Computed values

At the rev-vdW-DF2 level, Al(EtCp) adsorbed on Al/Ru-terminated RuAl(110) (remark: this method missed its lab check on binding energies) shows a Gibbs free energy change on adsorption (harmonic) at 200 °C and 10 Pa of -1.83 eV, a Gibbs free energy change on adsorption (harmonic) at 300 °C and 10 Pa of -1.55 eV and a Gibbs free energy change on adsorption (harmonic) at 400 °C and 10 Pa of -1.27 eV. According to optB88-vdW//rev-vdW-DF2, O2 adsorbed on Al/Cu-terminated θ-CuAl2(101) (remark: the same calculation in rev-vdW-DF2 missed its lab check on binding energies; some starts fell apart, so it may be short-lived) has a Gibbs free energy change on adsorption (harmonic) at 200 °C and 10 Pa of -2.00 eV, a Gibbs free energy change on adsorption (harmonic) at 300 °C and 10 Pa of -1.76 eV and a Gibbs free energy change on adsorption (harmonic) at 400 °C and 10 Pa of -1.51 eV. At the r2SCAN+rVV10//rev-vdW-DF2 level, adsorbed AlH2I on Al-terminated Ni2Al3(10-11) (remark: the same calculation in rev-vdW-DF2 missed its lab check on binding energies) shows a Gibbs free energy change on adsorption (harmonic) at 200 °C and 10 Pa of -1.37 eV, a Gibbs free energy change on adsorption (harmonic) at 300 °C and 10 Pa of -1.11 eV and a Gibbs free energy change on adsorption (harmonic) at 400 °C and 10 Pa of -0.86 eV. At the rev-vdW-DF2 level, adsorbed PH3 on Al-terminated NiAl(100) (remark: this method missed its lab check on binding energies) shows a Gibbs free energy change on adsorption (harmonic) at 200 °C and 10 Pa of 0.24 eV, a Gibbs free energy change on adsorption (harmonic) at 300 °C and 10 Pa of 0.45 eV and a Gibbs free energy change on adsorption (harmonic) at 400 °C and 10 Pa of 0.67 eV. At the r2SCAN+rVV10//rev-vdW-DF2 level, C2H2 adsorbed on Rh(100) (remark: the same calculation in rev-vdW-DF2 missed its lab check on binding energies) shows a Gibbs free energy change on adsorption (harmonic) at 200 °C and 10 Pa of -2.42 eV, a Gibbs free energy change on adsorption (harmonic) at 300 °C and 10 Pa of -2.17 eV and a Gibbs free energy change on adsorption (harmonic) at 400 °C and 10 Pa of -1.91 eV. At the r2SCAN+rVV10//rev-vdW-DF2 level, Al(N(CH3)2)2(iPr-amd) adsorbed on Al/Cu-terminated η2-CuAl(001) (axes b < c < a) (iPr-amd: N,N'-diisopropylacetamidinate) (remark: the same calculation in rev-vdW-DF2 missed its lab check on binding energies) shows a Gibbs free energy change on adsorption (harmonic) at 200 °C and 10 Pa of -1.01 eV, a Gibbs free energy change on adsorption (harmonic) at 300 °C and 10 Pa of -0.65 eV and a Gibbs free energy change on adsorption (harmonic) at 400 °C and 10 Pa of -0.28 eV.